Computed values

compound, symmetry, functional, result
MnB2O4, "Pc, No. 7", r2SCAN+U, largest atom-resolved magnetic moment 4.14 μ_B; magnetisation μ0M 0.00 T; ferromagnetic stabilization energy relative to the lowest competing magnetic order -14.6 meV per magnetic atom
Mn4SnTe2, P4/nmm, r2SCAN+rVV10, largest atom-resolved magnetic moment 4.22 μ_B; magnetisation μ0M 0.00 T; ferromagnetic stabilization energy relative to the lowest competing magnetic order -275 meV per magnetic atom
FeNb2Si2, "P4/mbm, No. 127", r2SCAN, largest atom-resolved magnetic moment 2.80 μ_B; magnetisation μ0M 0.00 T; spin polarization ratio at the Fermi energy (absolute value) 0.0 %; ferromagnetic stabilization energy relative to the lowest competing magnetic order -144 meV per magnetic atom
VMg2O3, "Imm2, No. 44", r2SCAN, largest atom-resolved magnetic moment 2.07 μ_B; magnetisation μ0M 0.00 T; ferromagnetic stabilization energy relative to the lowest competing magnetic order -393 meV per magnetic atom